Relaxed structures from a DFT study of Mo substituting for Si at the coincidence interface of tetragonal MoSi2(110) with two sheets of graphene

They can include metastable forms and reference structures, such as a clean host or a free molecule. Learned potentials proposed many of the starting structures, and made any amorphous part.

A slab (C52Mo25Si47, net moment 5.6 μB), relaxed in r2SCAN+rVV10 with the first 38 atoms held:
124
Lattice="9.0194 0 0 4.4882 7.8234 0 0 0 30.99" pbc="T T F"
C 7.858 0.377 9.85
C 2.656 0.578 9.848
C 1.267 0.98 9.848
C 7.508 1.781 9.849
C 9.935 2.381 9.847
C 8.547 2.784 9.845
C 5.771 3.59 9.845
C 8.198 4.189 9.836
C 6.811 4.592 9.836
C 10.623 4.79 9.837
C 9.237 5.19 9.842
C 11.661 5.792 9.847
C 5.082 1.182 9.855
C 3.694 1.58 9.854
C 6.119 2.185 9.851
C 3.344 2.985 9.873
C 1.954 3.387 9.86
C 4.384 3.991 9.859
C 4.03 5.392 9.86
C 6.461 5.994 9.852
C 5.07 6.396 9.876
C 8.884 6.595 9.87
C 7.495 6.999 9.852
C 11.312 7.197 9.853
C 9.923 7.601 9.871
C 4.717 7.801 9.863
Si 2.821 0.325 13.205
Si 7.336 0.313 13.216
Si 5.017 1.593 13.217
Si 9.534 1.587 13.218
Si 5.071 4.234 13.215
Si 9.578 4.234 13.225
Si 7.263 5.503 13.223
Si 11.767 5.507 13.202
Mo 2.789 2.919 13.265
Mo 7.305 2.905 13.273
Mo 5.035 6.819 13.263
Mo 9.533 6.828 13.267
Mo 7.294 2.474 4.101
C 4.013 0.11 6.504
C 2.626 0.511 6.504
C 6.435 0.703 6.497
C 5.048 1.111 6.505
C 8.877 1.308 6.497
C 7.481 1.707 6.476
C 2.276 1.914 6.506
C 9.911 2.316 6.504
C 4.697 2.518 6.505
C 3.312 2.92 6.507
C 7.127 3.126 6.472
C 5.73 3.526 6.496
C 9.56 3.723 6.503
C 8.174 4.131 6.495
C 2.963 4.323 6.504
C 10.595 4.724 6.504
C 5.387 4.928 6.499
C 3.999 5.327 6.501
C 7.818 5.53 6.499
C 6.428 5.929 6.498
C 10.242 6.127 6.502
C 8.855 6.53 6.503
C 12.669 6.728 6.499
C 11.279 7.127 6.501
C 6.078 7.33 6.501
C 4.69 7.729 6.5
Si 1.678 2.269 15.439
Si 6.188 2.267 15.439
Si 3.899 3.556 15.437
Si 8.409 3.554 15.439
Si 3.922 6.18 15.435
Si 8.431 6.182 15.44
Si 6.144 7.466 15.436
Si 10.652 7.466 15.437
Mo 3.92 0.958 15.468
Mo 8.432 0.954 15.469
Mo 6.165 4.867 15.471
Mo 10.676 4.868 15.469
Si 2.803 0.308 17.722
Si 7.312 0.307 17.721
Si 5.04 1.605 17.719
Si 9.549 1.603 17.721
Mo 2.788 2.91 17.71
Mo 7.298 2.911 17.707
Si 5.046 4.219 17.722
Si 9.554 4.218 17.72
Si 7.284 5.514 17.721
Si 11.796 5.517 17.718
Mo 5.034 6.824 17.708
Mo 9.541 6.825 17.709
Mo 8.434 0.948 19.961
Mo 3.926 0.959 19.973
Si 1.668 2.262 19.974
Si 6.18 2.264 19.974
Si 3.913 3.562 19.986
Si 8.41 3.556 19.993
Mo 6.16 4.874 19.962
Mo 10.679 4.87 19.952
Si 3.917 6.177 19.978
Si 8.421 6.175 19.975
Si 6.152 7.471 19.983
Si 10.666 7.475 19.986
Mo 2.782 2.915 22.2
Mo 7.323 2.926 22.168
Si 9.555 4.219 22.226
Si 11.797 5.517 22.232
Mo 5.035 6.825 22.214
Mo 9.542 6.816 22.2
Si 2.822 0.319 22.265
Si 7.3 0.341 22.288
Si 5.053 1.611 22.298
Si 9.538 1.595 22.262
Si 5.069 4.192 22.288
Si 7.271 5.509 22.262
Mo 8.427 0.932 24.434
Mo 3.935 0.964 24.423
Si 8.4 3.55 24.427
Mo 6.142 4.876 24.434
Mo 10.656 4.856 24.359
Si 1.674 2.291 24.462
Si 3.859 3.579 24.497
Si 3.881 6.157 24.463
Si 8.45 6.166 24.462
Si 10.653 7.42 24.497
Si 6.146 7.468 24.451
